Computed values

1. Cu2Au in Cmcm, No. 63: r²SCAN Fermi-level DOS including spin-orbit effects 0.30 per eV per atom
2. Ba4InPu3O12 in Im-3m, No. 229: r²SCAN Fermi-level DOS including spin-orbit effects 0.20 per eV per atom
3. Sc4BiSb2Se in P2/m: r²SCAN Fermi-level DOS including spin-orbit effects 0.31 per eV per atom
4. SrAu4Zn2Al in R-3m, No. 166: r²SCAN Fermi-level DOS including spin-orbit effects 0.34 per eV per atom
5. CuPt2RhO6 in Cmmm: r²SCAN+U Fermi-level DOS including spin-orbit effects 0.37 per eV per atom
6. Au10Zn2Bi in Fmmm, No. 69: r²SCAN Fermi-level DOS including spin-orbit effects 0.32 per eV per atom
7. Rh3Sn7 in Im-3m, No. 229: r²SCAN Fermi-level DOS including spin-orbit effects 0.38 per eV per atom
8. AuSn in Fm-3m: r²SCAN Fermi-level DOS including spin-orbit effects 0.44 per eV per atom
9. HfSiTe in P4/nmm: r²SCAN+rVV10 Fermi-level DOS including spin-orbit effects 0.21 per eV per atom
10. EuPt2As2 in P4/nmm, No. 129: r²SCAN Fermi-level DOS including spin-orbit effects 0.84 per eV per atom
11. TaNb14Al in P4/mmm, No. 123: r²SCAN Fermi-level DOS including spin-orbit effects 1.20 per eV per atom, cohesion energy calculated with SO coupling 6.30 eV atom⁻¹
12. Ba8Sn2Bi in C2/m, No. 12: r²SCAN Fermi-level DOS including spin-orbit effects 0.30 per eV per atom
13. FeAlAm3S7 in P63, No. 173: r²SCAN Fermi-level DOS including spin-orbit effects 0.82 per eV per atom
14. CaPtSb in P-6m2: r²SCAN Fermi-level DOS including spin-orbit effects 0.40 per eV per atom
15. Ta5Fe4Ru in P4/mmm, No. 123: r²SCAN Fermi-level DOS including spin-orbit effects 0.58 per eV per atom, cohesion energy calculated with SO coupling 6.35 eV atom⁻¹
16. ZrSn3 in Cmcm: r²SCAN Fermi-level DOS including spin-orbit effects 0.32 per eV per atom
17. Sn2GeAsP2 in Fmm2, No. 42: r²SCAN Fermi-level DOS including spin-orbit effects 0.25 per eV per atom
18. BaAu2BiSb in P4/nmm, No. 129: r²SCAN+rVV10 Fermi-level DOS including spin-orbit effects 0.41 per eV per atom
19. Hf3SiC2 in P63/mmc, No. 194: r²SCAN Fermi-level DOS including spin-orbit effects 0.26 per eV per atom, cohesion energy calculated with SO coupling 7.28 eV atom⁻¹
20. Y3Ni2Sn4 in C2/m: r²SCAN Fermi-level DOS including spin-orbit effects 0.51 per eV per atom
21. GdPtGe2 in Immm, No. 71: r²SCAN Fermi-level DOS including spin-orbit effects 0.26 per eV per atom
22. TaPd6Cu in P4/mmm: r²SCAN Fermi-level DOS including spin-orbit effects 0.64 per eV per atom
23. Y2ZnSb in Amm2, No. 38: r²SCAN+rVV10 Fermi-level DOS including spin-orbit effects 0.62 per eV per atom
24. VCr2Ir3 in Cmmm, No. 65: r²SCAN Fermi-level DOS including spin-orbit effects 0.64 per eV per atom, cohesion energy calculated with SO coupling 5.50 eV atom⁻¹